Compound; System; Method; Remark; Shortest interfacial C–Mo bond, adsorbate C to surface Mo [Å]; Shortest interfacial H–Mo bond, adsorbate H to surface Mo [Å]; Longest C-H bond length in the adsorbate [Å]
CH3 adsorbed on Mo(110) precovered with 5.3 Cl per nm²; 1.12 nm² cell; rev-vdW-DF2; the layer rearranges into a higher form than its reference, and a lower one may exist; 2.31; 2.14; 1.14